First-principles data

At the r2SCAN meta-GGA level, AuPd2CuSn2 (P3m1) (ε_[1-100] = +1%, uniaxial) (remark: doubtful: the cells may differ in a second way, such as a distortion that only some of them made, so their differences needn't come from the stated change) shows a minimum first-shell distance around Cu of 2.639 angstrom.